Calculated properties

BaHfSiO₅ (C2/c)
functional: OFR2
theoretical electronic band gap: 4.5 eV

Sc₂Ni₂Te (P6̄m2)
functional: GGA-PBEsol
remark: without LO-TO splitting
highest Γ-point phonon frequency: 272 cm-1

γ-Ge₃N₄, [111] axis strained uniaxially by +3%
functional: r²SCAN
unit cell dimension a: 8.280 Å
crystal density: 6.414 g/cc
avg. NN distance r_NN: 1.935 Å
minimum first-shell distance around Ge: 1.899 Å
first-shell Ge bond distance (max.): 2.007 Å
average transverse strain: -0.332 %
experiment: unstrained Ge3N4 (γ, spinel, Fd-3m): a = 8.213 Å, density 6.57 g/cm³

Te₅Se₃O₁₆ (Pm)
functional: r²SCAN+D3(BJ)
remark: doubtful
unit cell dimension a: 8.175 Å

BaCaS2 (R-3m), +0.8% biaxial strain in the (0001) plane
functional: r²SCAN
theoretical lowest direct bandgap: 2.942 eV

CdSn₄O₅ (I4̄m2), in the CdZn₄O₅ lattice
functional: HSE
theoretical electronic band gap: 0.0 eV

Ag2CdGeTe4 (I-4)
functional: r²SCAN
harmonic mean of the directional hole effective masses: 0.132 m_0

Ti₄MoCo₅ (P4/mmm)
functional: MS-B86bl
remark: doubtful: it includes the strain energy of another functional's geometry
ΔE_f: -0.3 eV atom⁻¹

K₂ZnCdSTe₂ (Cm)
functional: r²SCAN+D4
remark: doubtful: it includes the strain energy of another functional's geometry
ΔE_f: -1.0 eV atom⁻¹

Hf2PdAg (Fm-3m)
functional: LDA
ΔE_f: -0.3 eV atom⁻¹

Ba₂SrSc₄O₉ (R3̄m)
functional: SevenNet-0 (machine-learned potential)
remark: doubtful: the cell and its end members may not have kept one structure
enthalpy of mixing ΔH_mix from the R3̄m end members Ba₃Sc₄O₉ and Sr₃Sc₄O₉: 14.62 meV per atom

BI₃ (P6₃/m), P = 4 GPa
functional: PET-OMat-S+D3(BJ) (machine-learned potential)
remark: without LO-TO splitting
highest Γ-point phonon frequency: 697 cm-1